Computed values

Calculations on a neutral Sc_Mg center in Al9MgSc2 (P4/mmm, no. 123) (48-atom cell) with r2SCAN+D3(BJ)-ATM yield a density of electronic states g(E) within roughly 0.4 eV on either side of the Fermi level of 0.336 states/eV per atom.

With BEEF-vdW, we obtain for the hexagonal InNi3 (10-10) surface (9.1 Å film) a workfunction of 4.58 eV.

Calculations on an Au_Pt center (next to 11 Fe and 1 Mn) in Fe8MnPt3 (P2/m, no. 10) (1 in 6) with r2SCAN meta-GGA (remark: not the ground state) yield a density of electronic states g(E) within roughly 0.4 eV on either side of the Fermi level of 0.613 states/eV per atom, a spin polarization P close to the Fermi level of -55.49 %, a total magnetization of the cell of 56.74 μB and a largest on-site spin moment of 3.845 μB.

With PBE0, we obtain for P substituting for O (site 4 of 11) in Ca5Ge3O11 (P-1) (1 in 22) a calculated E_LUMO − E_HOMO of 2.603 eV, a total magnetization of the cell of 1 μB and a largest on-site spin moment of 0.416 μB.